Calculated properties

B2GP-PLYP-D3(BJ)//ωB97X-D3(BJ) predicts that the gas-phase dissociative electron attachment e⁻ + Zr(OiPr)3 → Zr(OiPr)2⁻ + OiPr (remark: not checked against measurements) has a reaction threshold energy from thermochemistry at 0 K of 4.74 eV.